Computed values

* monoclinic CrI<sub>2</sub> (P2<sub>1</sub>), +4.5% equibiaxial strain in (010), other strain components zero: r2SCAN+D3(BJ) mean nearest-neighbour distance 2.777 angstrom, shortest center-to-vertex distance in the I coordination polyhedron 2.777 angstrom, d<sub>max</sub> from I to its first coordination shell 2.787 angstrom